Computed values

| Compound | Case | Method | Remark | Result |
|---|---|---|---|---|
| thermal ALD of RhAl on Al/Rh-terminated RhAl(110) from Rh(C2H4)2Cp, then Al(CH3)2Cl, then H2 | doses: 10 Pa for 2 s then 100 Pa for 10 s then 100 Pa for 10 s, with 5 s purges | a mean-field microkinetic model on rev-vdW-DF2 (worse than guessing on published processes) | this model missed its lab check; the model has no sink for the precursor's carbon, so any that stays limits growth; by-products leave only because the model's crowding weakens their binding; self-limited growth, with solid C favoured | net Al growth per cycle at 100 °C 0.36 atoms/nm²; net Rh growth per cycle at 100 °C 0.36 atoms/nm² |
| gaseous Fe(chd)(CO)2⁺ | doublet, cation of: dicarbonyl(1,3-cyclohexadiene)iron | B2GP-PLYP-D3(BJ)//ωB97X-D3(BJ) | - | E_el(quartet) − E_el(doublet) 0.67 eV |
| Pbcn HfO₂ (011) slab in vacuum (5 cation layers) | orientation given in the axes of a 4.9 × 5.7 × 5.2 Å cell, both faces clean | r2SCAN+rVV10 | not checked against measurements; it may have no barrier to the lower form; only metastable | layer-averaged bond length for cation layer 1 (layer 1 outermost, both faces averaged) 1.997 Å; layer-averaged bond length for cation layer 2 (layer 1 outermost, both faces averaged) 2.069 Å; layer-averaged bond length for cation layer 3 (layer 1 outermost, both faces averaged) 2.077 Å |
| clean Ru(0001) | reaction HfCp(NMe2)3 → C11H22HfN3* + H* (by C-H scission; HfCp(NMe2)3 = (cyclopentadienyl)tris(dimethylamido)hafnium) at a full inhibitor layer of butanoic acid (bound by nPrCOOH → C4H7O2* + ½ H2; 6.3 per nm²), less one molecule per cell,, surface cell area 1.57 nm² | optB88-vdW//r2SCAN+rVV10 | not checked against measurements; from a constrained structure, not a true saddle | transition-state level, with the zero of energy at the separated reactants 4.69 eV; reaction barrier from the adsorbed state 5.52 eV; TS energy on the inhibited surface relative to that on the uninhibited surface, each at its best site 6.86 eV |
| As substituting for one Rh atom at a depth of 1.8 Å in Rh(100) | - | rev-vdW-DF2 | this method missed its lab check on pure metals | energy change on replacing one rhodium atom with arsenic drawn from gaseous AsH₃ less 3/2 H₂, the removed atom going to solid rhodium -0.95 eV; segregation energy E_seg with respect to the same type of site at a depth of 3.7 Å (negative if this site is favoured) -0.14 eV |
| amorphous In-Ga-Zn-O (In:Ga:Zn = 3:1:2) | In atom (bonded to 5 O; 3.24 Å from the defect) at an O vacancy (charge +2; the missing O was bonded to 3 In and 1 Zn; nearest metals In at 2.4 Å, In at 2.4 Å, In at 2.4 Å, Zn at 2.9 Å and In at 3.2 Å) | DFT-r2SCAN | such values missed their lab check, which had only other elements; a learned potential made the glass | C_Q(¹¹⁵In) -167 MHz; EFG asymmetry parameter η 0.59 |
| elementary step CHC(CH)OH* + * → CHCOH* + CH* on Ni(111) | - | harmonic transition-state theory on rev-vdW-DF2 | this method missed its lab check on barriers; the barrier may be too low, as DFT didn't follow the whole path | log10 of the rate constant of the forward reaction in s⁻¹ at 200 °C 5.2; log10 of the rate constant of the forward reaction in s⁻¹ at 300 °C 6.5; log10 of the rate constant of the forward reaction in s⁻¹ at 400 °C 7.5; log10 k_b (s⁻¹ per site, unit coverages) at 300 °C 4.6 |
| a (111) superlattice of perovskite SrTiO3 and SrSnO3 | 1 and 1 cation planes in turn, stress-free, space group P21/c, pseudocubic axes a ≤ b ≤ c | DFT (LDA) | the same calculation in r2SCAN+rVV10 missed its lab check; omits the quantum motion that keeps real SrTiO3 non-polar | wavenumber of the soft transverse optical phonon polarised along a 152 1/cm; soft-mode frequency ω_s in the b direction 148 1/cm; soft-mode frequency (E ∥ c) 148 1/cm; a-axis soft-mode contribution normalized to the a-axis ionic dielectric constant 0.24; fractional soft-mode contribution to ε_ion along b 0.10; fraction of the c-axis ionic permittivity due to the soft mode 0.10 |
| gas-phase DI channel e⁻ + TiF₃(OH) → 2e⁻ + TiF₂(OH)⁺ + F | - | B2GP-PLYP-D3(BJ)//ωB97X-D3(BJ) | not checked against measurements | thermodynamic threshold energy at 0 K 14.31 eV |
| structurally distorted (100)-oriented cubic TaN with a bare surface | O atom (bonded to O, and to Ta of the surface; one of 2 alike) of intact adsorbed O2, surface concentration Γ = 0.65 nm⁻² | RPBE ΔSCF on r2SCAN+rVV10 geometries | its lab check passed, but had no case like this; the thin slab distorts; the surface is metastable, as it has a lower form; the slab is probably too thin, so it may be 0.4 eV off; at best metastable, as a reacted form is lower | O 1s BE (vs. E_F, one-point calibration to experiment) 530.87 eV |
| amorphous In-Ga-Zn-O (In:Ga:Zn = 4:1:1) | H atom (of a hydroxyl; nearest O at 1.012 and 1.62 Å; its O has Zn at 2.10 Å (which has 4 O), In at 2.17 Å (5 O), In at 2.27 Å (5 O)) at an O vacancy holding two H (charge +2; as one H on metal and a hydroxyl; the missing O was bonded to 3 In and 1 Zn; nearest metals Zn at 1.9 Å, In at 2.1 Å, In at 2.2 Å, In at 2.4 Å and In at 3.6 Å) | LAK on r2SCAN geometries | such values missed their lab check, which had only other elements; a learned potential made the glass | ²H quadrupole coupling constant C_Q 0.161 MHz; EFG asymmetry parameter η 0.04 |
| Te–Ba pair (neutral atoms, isolated) | lowest electronic state identified | scalar-relativistic r2SCAN | - | ΔE from the lowest to the next-lowest electronic configuration found at R = 1.8 Å 0.56 eV; ΔE from the lowest to the next-lowest electronic configuration found at R = 2 Å 0.34 eV |
| amorphous InGaZnO4 of low density (5.24 g/cm³) | O atom (bonded to 2 In and 1 Ga; 2.80 Å from the defect) at interstitial H (charge +1; as a hydroxyl; nearest metals Zn at 2.4 Å, In at 2.6 Å, Zn at 2.6 Å, Zn at 2.8 Å and In at 2.9 Å) | HSE06 on r2SCAN geometries | such values missed their lab check; a learned potential made the glass | nuclear quadrupole coupling constant C_Q of ¹⁷O 5.83 MHz |
| Ir/O/Ir sandwich with fcc (111) leads and an O coverage of 27.8 atoms/nm² | listed bottom first, close-packed rows parallel across the junction, the two leads twinned | DFT-r2SCAN | an idealized interface | Bader net charge per nm² of interface, O -24.0 e/nm² |
| non-crystalline SiO₂ with 4.1 surface OH groups per square nanometer | tricarbonyl(trimethylenemethane)ruthenium adsorbed on a full inhibitor layer of (dimethylamino)trimethylsilane (bound by SiMe3(NMe2) + H* → SiC3H9* + C2H7N; 2.8 per nm²), less one molecule per cell,, 1.45 nm² supercell, gas pressure 10 Pa | transition-state theory on rev-vdW-DF2//r2SCAN+rVV10 | not checked against measurements; one patch of a glass that a learned potential made; the slab has a lower form; with estimated vibrations | log10 θ_eq of the intact molecule at 250 °C, neglecting reactions -9.4 |
| manganese atom replacing aluminum at the Σ3 [11̄0](112) symmetric tilt grain boundary in NiAl of CsCl type | solute coverage of one atom per 0.80 nm² | DFT-PBEsol | not checked against measurements | E_seg at the most stable segregation site, relative to a substitutional site in bulk NiAl (negative if bound) -0.15 eV |
| gas-phase reaction Al(C2H5)2I → Al(C2H5)2 + I | - | a collision-limit estimate on CCSD(T)//PBE0-D3(BJ) with Lindemann falloff | not checked against measurements | common logarithm of an upper bound to k in s⁻¹ at 300 °C, N₂ bath gas at 100 Pa -16.8 |
| one W atom on a free-standing 1H-MoS₂ sheet with an O impurity on one S site of the upper surface | adatom arriving from the upper side, at its relaxed position | r2SCAN+rVV10 | this method missed its lab check; the atom pulls one of the sheet's from its place | z − z_mid, with z_mid the mid-plane of the sheet 2.21 Å |
| the reaction SiH2F2* → SiHF2* + H* on Si-terminated C54-TiSi2(111) | - | optB88-vdW//rev-vdW-DF2 | not checked against measurements | reaction energy E_rxn, non-interacting separate adsorbates -0.33 eV |
| GaAs(110) (clean surface) | surface Ga atom (bonded to 3 As, and to N of the adsorbate; 0.1 Å below the adsorbate-free surface's top heavy atom; one of 2 alike) beside the adsorbed product of the step Hf(NMe2)4 → Hf(NMe2)3* + NMe2*, surface concentration Γ = 0.74 nm⁻² | r2SCAN ΔSCF on r2SCAN+rVV10 geometries | its lab check passed, but had no case like this; the product may have lower forms | Ga 2p3/2 core-level shift with respect to the substrate line -0.22 eV; initial-state term of ΔE_B(Ga 2p3/2) relative to the substrate line -0.55 eV; ΔBE_final(Ga 2p3/2) vs. substrate peak 0.33 eV |
| amorphous In-Ga-Zn-O (In:Ga:Zn = 10:1:1) | In atom (bonded to 7 O; to 6 O without the defect; 3.90 Å from the defect) at an O vacancy holding one H (charge -1; as H on metal; the missing O was bonded to 3 In; nearest metals In at 2.1 Å, In at 2.2 Å, In at 2.4 Å, Ga at 2.9 Å and In at 3.5 Å) | DFT-r2SCAN | not checked against measurements; a learned potential made the glass; it may ionize in a larger cell; metals trap two of the electrons, and in HSE06 such forms are almost never as stable as charge +1; includes a lasting rearrangement of the glass; without the cell's charged background, about 0.2 eV higher per unit of positive charge; with the core hole its sign may differ | In 1s binding energy shift without final-state effects, relative to the In average in the defect-free film -0.13 eV; initial-state In 1s core-level shift (CLS) from the same atom's binding energy in the pristine structure 0.05 eV |
| second intermediate that forms as H₃PO₄ cleaves the Si–N bond of an aqueous SiF₃-NHSiH₃ cluster representing silicon nitride | 3 further explicit waters, etchant at 1 mol/L, associative path; at this point: adduct | B3LYP-D4/C-PCM | - | Si–N distance to the leaving group 1.947 Å; internuclear separation R(Si–O) of the new bond 1.648 Å; bond angle between the newly attached and departing groups 92 degrees |
| the gas-phase reaction Ir(MeCp)(CO)2 + NH3 → Ir(NH2)(CO)2 + MeCpH | - | r2SCAN-D4//PBE0-D3(BJ) | not checked against measurements; the saddle lies below the separated products; the barrier from the reactants' complex may be much higher | single-step enthalpy of the transition state relative to separated reactants at 298 K 88.6 kJ mol⁻¹ |
| amorphous In-Ga-Zn-O (In:Ga:Zn = 1:3:2) | Zn atom (bonded to 4 O at 1.87 to 2.13 Å), defect-free quenched configuration #3 | r2SCAN with semicore states | such values missed their lab check; a learned potential made the glass | QCC C_Q for Zn-67 30.1 MHz |
| carbon-doped oxide (SiCOH) with one CH3 for every three Si (amorphous Si₃₀C₁₀O₅₅H₃₀ model) | reaction Si-CH3 + HCl → Si-Cl + CH4 of one molecule with one Si-CH3 bond, for one 1.84 Å Si–C bond selected for low product energy, attacked Si coordinated by 3 O and 1 C, leaving C by 3 H and 1 Si, at 111°, 111° and 111° to the breaking bond | rev-vdW-DF2 on r2SCAN+rVV10 geometries | not checked against measurements; the glass is a bond-switching model | relative energy ΔE of the reactant complex (free gas + empty glass = 0) -0.43 eV |
| p(2×1)-O/Mo(110) (0.5 ML, threefold hollow) | Cl atom (bonded to Al) of intact adsorbed AlCl3, surface concentration Γ = 0.89 nm⁻² | RPBE ΔSCF on r2SCAN+rVV10 geometries | its lab check passed, but had no case like this; at best metastable, as a reacted form is lower | Cl 2p3/2 BE (vs. E_F, one-point calibration to experiment) 199.50 eV |
| amorphous In-Ga-Zn oxide (In:Ga:Zn = 2:1:2) | O atom (bonded to 3 Zn at 1.90 to 1.92 Å), defect-free, quenched sample 2 | DFT-r2SCAN | such values missed their lab check; a learned potential made the glass | nuclear quadrupole coupling constant C_Q of ¹⁷O 3.20 MHz; EFG asymmetry parameter η 0.38 |
| a-Si₃N₄ with an areal density of 4.3 per nm² for NH₂ and 4.3 per nm² for NH | reaction N-H* + RuCp2 → N-Ru(C5H5)* + CpH (RuCp2 = bis(cyclopentadienyl)ruthenium) at a full inhibitor layer of acetylacetone (enol) (bound by Hacac + NH2* → C5H7O2* + NH3; 3.4 per nm²), less one molecule per cell,, surface cell area 1.16 nm² | r2SCAN+rVV10 | one patch of a glass that a learned potential made; the slab has a lower form | d_TS(H–C), reacting atoms 2.45 Å; d_TS(Ru–N), reacting atoms 2.25 Å; d_TS(N–H), reacting atoms 1.50 Å; r_TS(Ru–C), shortest of 5 reacting contacts 2.13 Å; longest reacting Ru–C distance at the TS (of 5) 3.02 Å |
| Br_Cu in the outermost atomic layer of Cu(111) | Br moves off-site on relaxation | rev-vdW-DF2 | this method missed its lab check on pure metals | formation energy of substitutional Br on the Cu site relative to HBr(g) − 1/2 H₂(g) and Cu(s) -0.84 eV; segregation energy E_seg with respect to the same type of site at a depth of 4.1 Å (negative if this site is favoured) -3.04 eV |
| Ti(HN(CH3)2)N adsorbed on N/Ti-terminated TiN(100) | - | optB88-vdW//rev-vdW-DF2 | the same calculation in rev-vdW-DF2 missed its lab check | formation energy ΔE_f with respect to solid titanium and gaseous CH₄, NH₃ and H₂ 1.28 eV |
| defect complex V_O + 2 Cl near the heterointerface of an amorphous Al₂O₃ film on amorphous InGaZnO₄ | 0.2 Å from interface 1 on the amorphous InGaZnO₄ side | DFT-HSE06 | one site in one model | net spin polarization N↑ − N↓ in charge state 0 0.00 Bohr magnetons |
| an O vacancy with added NH near the interface of Si4O5N2 on Si(001) | 0.3 Å into the amorphous Si4O5N2 from interface 1 | DFT-HSE06 | one site in one model; the passivant doesn't stay bonded at the defect; its rebonding leaves an atom further out short of a bond | net spin polarization N↑ − N↓ in charge state -2 0.00 Bohr magnetons |